Calculated properties

Calculations on NbVW2 [Immm] with r2SCAN yield a crystallographic density D_x of 13.53 g/cm^3, an energy relative to competing phases of 45 meV per atom, a cohesive energy of 6.80 eV per atom and a DOS at the Fermi level of 0.79 per eV per atom.

Calculations on the (1 0 0) Zr2Ga3 surface [Fdd2] with r2SCAN+rVV10 yield a WF of 3.92 eV.

With HSE06, we obtain for cavoite (CaV3O7) (remark: without scattering by spins) a lattice contribution to the a-axis thermal conductivity at 300 K (HSE06 + BTE) of 2.16 W/m·K, a κ_L along b at 300 K (BTE, HSE06) of 6.54 W/m·K, a lattice thermal cond. κ_latt ∥ c (T = 300 K, HSE06, Boltzmann eq.) of 6.14 W/m·K, a mean lattice contribution to the thermal conductivity at 300 K with all elements monoisotopic (Boltzmann equation, HSE06) of 5.01 W/m·K and a largest principal value of the lattice thermal conductivity tensor at 300 K (HSE06, phonon BTE) of 6.54 W/m·K.

Calculations on Ti2MoCu [Fm-3m] with r2SCAN yield a shear modulus G of 66 GPa and an elastic modulus (E) of 175 GPa.